Computed values

Task: estimate the r2SCAN meta-GGA result for InPt6Ta [P4/mmm].
Answer: Ta-5d N(E_F) per eV per Ta atom 0.030, Pt-5d N(E_F) per eV per Pt atom 0.16, In-5s N(E_F) per eV per In atom 0.007 and In-5p N(E_F) per eV per In atom 0.085

Task: estimate the r2SCAN meta-GGA result for Ga4CuBa3 [Pmmn].
Answer: Ba-5d N(E_F) per eV per Ba atom 0.26, Cu-3d N(E_F) per eV per Cu atom 0.10, Ga-4s N(E_F) per eV per Ga atom 0.031 and Ga-4p N(E_F) per eV per Ga atom 0.43

Task: estimate the r²SCAN+rVV10 result for Sn6As2Te3Se [C2/m].
Answer: Sn-5s N(E_F) per eV per Sn atom 0.19, Sn-5p N(E_F) per eV per Sn atom 0.19, As-4s N(E_F) per eV per As atom 0.026, As-4p N(E_F) per eV per As atom 0.55, Te-5s N(E_F) per eV per Te atom 0.019 and Te-5p N(E_F) per eV per Te atom 0.42

Task: estimate the r²SCAN+rVV10 result for SnAgCaTe3 [P2_1/m].
Answer: Ag-4d N(E_F) per eV per Ag atom 0.088, Ca-3d N(E_F) per eV per Ca atom 0.17, Sn-5s N(E_F) per eV per Sn atom 0.43, Sn-5p N(E_F) per eV per Sn atom 0.061, Te-5s N(E_F) per eV per Te atom 0.009 and Te-5p N(E_F) per eV per Te atom 0.58

Q: What does r2SCAN meta-GGA give for hexagonal manganese arsenide?
A: The Mn-3d N(E_F) per eV per Mn atom is 0.42, the As-4s N(E_F) per eV per As atom is 0.022 and the As-4p N(E_F) per eV per As atom is 0.30.

Q: What does r2SCAN meta-GGA give for SnSc6Se3 [P2_1/m]?
A: The Sc-3d N(E_F) per eV per Sc atom is 0.99, the Sn-5s N(E_F) per eV per Sn atom is 0.007, the Sn-5p N(E_F) per eV per Sn atom is 0.14 and the Se-4p N(E_F) per eV per Se atom is 0.052.

Q: What does r2SCAN meta-GGA give for RuTa15 [Pm-3m]?
A: The Ta-5d N(E_F) per eV per Ta atom is 0.98 and the Ru-4d N(E_F) per eV per Ru atom is 0.59.

Q: What does r2SCAN meta-GGA give for RhTa5 [Cmmm]?
A: The Ta-5d N(E_F) per eV per Ta atom is 0.59 and the Rh-4d N(E_F) per eV per Rh atom is 0.33.

Q: What does r2SCAN meta-GGA give for PtCa2K3O6 [C2/m]?
A: The Ca-3d N(E_F) per eV per Ca atom is 0.061, the Pt-5d N(E_F) per eV per Pt atom is 2.27 and the O-2p N(E_F) per eV per O atom is 0.59.

Q: What does r2SCAN meta-GGA give for AgNi8La3 [R3m]?
A: The La-5d N(E_F) per eV per La atom is 0.32, the La-4f N(E_F) per eV per La atom is 0.033, the Ni-3d N(E_F) per eV per Ni atom is 0.57 and the Ag-4d N(E_F) per eV per Ag atom is 0.024.

Q: What does r²SCAN+U+rVV10 give for Cs2CrI4 [I4/mmm]?
A: The Cr-3d N(E_F) per eV per Cr atom is 0.43 and the I-5p N(E_F) per eV per I atom is 0.067.

Q: What does r2SCAN meta-GGA give for SnMgBa3 [P2_1/c]?
A: The Ba-5d N(E_F) per eV per Ba atom is 0.69, the Sn-5s N(E_F) per eV per Sn atom is 0.015 and the Sn-5p N(E_F) per eV per Sn atom is 0.22.

Q: What does r2SCAN meta-GGA give for Mn4ZrSc [F-43m]?
A: The Sc-3d N(E_F) per eV per Sc atom is 0.67, the Zr-4d N(E_F) per eV per Zr atom is 0.77 and the Mn-3d N(E_F) per eV per Mn atom is 0.47.

Q: What does r2SCAN meta-GGA give for Al5Co [I4/mcm]?
A: The Co-3d N(E_F) per eV per Co atom is 0.26 and the Al-3p N(E_F) per eV per Al atom is 0.17.

Task: estimate the r²SCAN+rVV10 result for YLa4Se5 [I4/m].
Answer: La-5d N(E_F) per eV per La atom 0.88, La-4f N(E_F) per eV per La atom 0.22, Y-4d N(E_F) per eV per Y atom 0.80 and Se-4p N(E_F) per eV per Se atom 0.069

Task: estimate the r2SCAN meta-GGA result for MgAg3 [P63/mmc].
Answer: Ag-4d N(E_F) per eV per Ag atom 0.030